Simulation summary

Compound & Case & Functional & Remark & Result \\
\hline
amorphous phase of In-Ga-Zn-O with 5:1:6 cation stoichiometry & Zn atom (neighbours O at 1.87, 1.89 and 1.99 Å; nearest metal Zn at 2.66 Å; 2.62 Å from the defect) at an O vacancy (charge +2; the missing O was bonded to 2 In and 2 Zn; nearest metals In at 2.5 Å, Zn at 2.6 Å, Zn at 2.6 Å, Zn at 2.6 Å and In at 2.7 Å) & HSE06 ΔSCF on r2SCAN geometries & not checked against measurements; a learned potential made the glass; without the cell's charged background, about 0.2 eV higher per unit of positive charge & Zn 2p core-level shift (CLS) from the mean Zn binding energy in the pristine film 0.96 eV \\
bare anatase TiO2(101) & etch step CH3Cl(g) → CH3 (on 1 O) + Cl (on 1 Ti) (CH3Cl breaking its C-Cl bond), 1.16 nm² cell & ωB97M-V//r2SCAN+rVV10 & not checked against measurements & E$_{a}$ from the adsorbed state 1.75 eV; E$_{TS}$ relative to the separated reactants 1.14 eV; reverse reaction barrier 1.91 eV; effective barrier, defined as the largest rise from any state to a later state 1.75 eV \\